Task: estimate the LAK ΔSCF on r2SCAN geometries result for an Al atom (bonded to 3 O at 1.80 to 1.86 Å and 2 Pt at 2.45 to 2.83 Å; 2.2 Å into the amorphous Al2O3 from the electrode's outer plane) in a stack of amorphous Al2O3 between Pt(111) electrodes (remark: atoms' shifts narrowly missed their lab check; one small model of the interface; the oxide's binding energies are probably too high).
Answer: Al 2p core-level binding energy referenced to EF and calibrated against one experimental peak 73.63 eV